First-principles data

rev-vdW-DF2 gives a 6-atom Ta cluster on bare Si(100), with buckled dimers (p(2×2)) (lowest form found, unreacted with the surface) (remark: the same calculation in r2SCAN+rVV10 missed its lab check; an atom lies within the surface; a larger cell may hold a lower, longer shape; rests on an intact structure that is metastable against reacting with the surface; the flat form isn't level) an energy per atom relative to the bulk metal of 0.99 eV, a binding energy per atom against free atoms (positive if bound) of 7.27 eV, an energy to split into adsorbed clusters of 4 and 2 atoms of 1.93 eV and an energy to split into adsorbed clusters of 3 and 3 atoms of 2.50 eV.